Simulation summary

HISS gives a Si dangling bond (backed by two C and one N) with added NH2 near the interface of nitrided SiO2 on 4H-SiC(11-20) (0.7 Å on the 4H-SiC side of interface 1) (remark: one site in one model; shallow levels aren't counted; a lower structure may be missing; its depth differs with its charge) a charge state stable throughout the bandgap of 4H-SiC of 0.00 e.
HSE06 gives the Al2O3/4H-SiC(0001) interface with one nearby Si atom replaced by C (5.9 Å into 4H-SiC from interface 1 (Si face, (0001), 4H-SiC/Al2O3), site bonded to 4 C) (remark: one site in one model; shallow levels aren't counted) a charge state stable throughout the bandgap of 4H-SiC of 0.00 e.